{"compound": "wurtzite GaN", "space_group": "P63mc", "system": "Ca on Ga's site next to Mn on Ga's site, charge 0, spin 3/2, about Cs symmetry, nucleus: Mn with 4 N at 1.77 to 1.93 Å, part of the defect and with the most spin", "method": "r2SCAN on HSE06 geometries", "remark": "transition-metal guests' couplings missed their lab check; the orbital term is left out, and may be large", "isotropic ⁵⁵Mn hyperfine coupling a [MHz]": -63.2, "axial ⁵⁵Mn hyperfine coupling b (A∥ = a + 2b) [MHz]": -39.1}